Formula  Space group  System  Theory  Remark  Result
Hf3Ti2C2N3  Imm2  neutral Ti vacancy (next to 4 C and 2 N), 50-atom cell  BEEF-vdW  -  density of states within about 0.4 eV of the Fermi level 0.264 states/eV per atom
Rh4PtAl5  P4/mmm  neutral point defect V_Al (site 2 of 3), 40 atoms/cell  HSE12s  -  density of states within about 0.4 eV of the Fermi level 0.241 states/eV per atom
TiMoC  R3m  neutral point defect V_C (site 2 of 2), 24 atoms/cell  DFT-LDA  -  density of states within about 0.4 eV of the Fermi level 0.768 states/eV per atom
ScPt2Ag  I4/mmm  neutral Ag-on-Pt antisite, 32-atom cell  r²SCAN+rVV10  -  density of states within about 0.4 eV of the Fermi level 0.322 states/eV per atom
Pt2Pd2Sn  -  (100) film, approximately 9 Å in thickness, {100}-oriented in the parent tetragonal frame, nickel in place of the outermost palladium  HSE06 hybrid DFT  -  net magnetic moment 0.14 μB per atom
Ru3Pt2Ag (010)  Cm  8.1 Å thick  DFT-LDA  doubtful: it includes the strain energy of another functional's geometry  surface energy 2.72 J/m²
SrFeRhP2  I-4m2  -  r2SCAN meta-GGA  -  bulk modulus 98 GPa
Hf2TiSe2Te4  -  neutral point defect V_Te (next to 1 Hf and 2 Ti) in a sheet, 27 atoms/cell  DFT-LDA  -  work function 4.99 eV
Nb12SeS3  Fm-3  -  MS-PBEl  doubtful: it includes the strain energy of another functional's geometry  formation energy -0.14 eV per atom
Hf2ZrCo3  P4/mmm  -  HSE12s  -  computed band gap 0.00 eV
Ca2Cr2O5  Cm  point defect Co_Cr (4-fold site), 1 of 8 replaced  r2SCAN meta-GGA  not the ground state  substitution energy 1.39 eV
NiAgCu4  P-3m1  -  HSE06 hybrid DFT  -  net magnetic moment 0.16 μB per atom
Au3In2Sn  P21/m  (010) surface, 3.8 Å film  HSE03  -  computed band gap 0.00 eV
TiGeN2O  Cc  -  TM  doubtful  mean electron effective mass 2.14 electron masses
GaB3N3P  P3m1  point defect S_N (next to 1 B), 8.33% S doping  r2SCAN meta-GGA  -  lattice constant a 2.923 Å; lattice constant c 9.853 Å; mean distance from the doped site to its nearest neighbour 1.873 Å; change in volume per atom 4.488 %
YPt5Pd2  Pbam  point defect Zn_Pd, 1 of 8 replaced  HSE06 hybrid DFT  -  substitution energy -1.05 eV
AgIBr2 (100)  C2/m  11.0 Å thick  DFT (PBEsol)  -  ionization potential 5.51 eV
cobalt(III) chloride  C2/m  point defect Ir_Co, 1 of 8 replaced  r²SCAN+rVV10  -  substitution energy 0.75 eV
Hf2NbMoC4 (11-20)  R3m  6.4 Å thick  MACE-MPA-0 (machine-learned potential)  -  surface energy 2.66 J/m²
CaYS2  P6_3/mmc  point defect Zr_Ca, 1 of 8 replaced  HISS  doubtful: the average over energy may be far from the value at the Fermi level itself, and can even change the other way  density of states within about 0.4 eV of the Fermi level 0.296 states/eV per atom
cubic perovskite BaMoO3  Pm-3m  -  rMS-RPBEl  -  density of states within about 0.4 eV of the Fermi level 0.388 states/eV per atom
Zr3Ni8Al  Cm  neutral point defect V_Ni (site 1 of 4), 36 atoms/cell  r2SCAN meta-GGA  doubtful: the result may have an error that comes from the set-up or the analysis  mean outward shift of the defect site's first shell of neighbours 0.042 Å
PtPd2Cu9  P4/mmm  -  r²SCAN+SOC  -  density of states within about 0.4 eV of the Fermi level 0.391 states/eV per atom
Nb2MoVS8  Pmm2  neutral point defect Vac_S (next to 2 Mo and 1 Nb), 24 atoms/cell  rVV10  -  density of states within about 0.4 eV of the Fermi level 0.488 states/eV per atom; spin polarisation near the Fermi level -16.59 %; net spin moment of the cell 3.92 μB; largest spin moment on one atom 1.024 μB